First-principles data

rhombohedral Fe2Co2Pd3 (space group R3m)
functional: GGA-PBEsol
cell volume per atom: 13 Å³ per atom

orthorhombic Cd2HgS3 (space group Imm2)
functional: evGW0@r2SCAN
calculated lowest direct bandgap: 1.502 eV

V3WSi2C6 (space group P3m1), P3m1 order with 0% unlike pairs
functional: GGA-PBEsol
cell parameter a: 3.110 angstrom
unit cell dimension c: 16.02 angstrom
density: 5.754 g cm⁻³
mean nearest-neighbour distance: 1.913 angstrom

TaNb3AsP3 (space group Cm), at 20 GPa
functional: r²SCAN
longest As bond length in the first coordination shell: 2.539 angstrom
volume change: -8.361 %